Simulation summary

Crystal, Method, Remark, "Reaction energy relative to isolated adsorbed species, without coadsorbate interactions [eV]"
the reaction RuO(OH)* + H* → RuO* + H2O* on Ru(10-11), rev-vdW-DF2, this method puts whole depositions too far uphill, 0.95